r²SCAN+rVV10 gives a free-standing (011) film of 8 cation layers cut from polar orthorhombic (Pca21) HfO2 (polar axis c, with 1 × (O replaced by NH) on each face per 37 Å² cell) (remark: not checked against measurements; it may have no barrier to the lower form; only metastable) an eff. coordination no., cation layer 7 from the positive-polarization side of 6.5 and an eff. coordination no., cation layer 8 from the positive-polarization side of 5.2.
r²SCAN+rVV10 gives a free-standing (011) film of 12 cation layers cut from polar orthorhombic (Pca21) Hf0.5Zr0.5O2 (polar axis c, Hf and Zr in alternate planes, bare, faces named by its polarization as cut) (remark: not checked against measurements; the film left that phase as it relaxed, and what it became depends on the search) an eff. coordination no., cation layer 7 from the positive-polarization side of 6.3, an eff. coordination no., cation layer 8 from the positive-polarization side of 6.3, an eff. coordination no., cation layer 9 from the positive-polarization side of 6.4, an eff. coordination no., cation layer 10 from the positive-polarization side of 6.3, an eff. coordination no., cation layer 11 from the positive-polarization side of 6.5 and an eff. coordination no., cation layer 12 from the positive-polarization side of 5.6.
r²SCAN+rVV10 predicts that an unsupported (011) nanosheet comprising 16 cationic layers of m-ZrO2 (P21/c) (clean surface) (remark: not checked against measurements) has a mean effective coordination number CN_eff for cation plane 7 from the top surface and its counterpart from the bottom surface of 6.7 and a mean effective coordination number CN_eff for cation plane 8 from the top surface and its counterpart from the bottom surface of 6.7.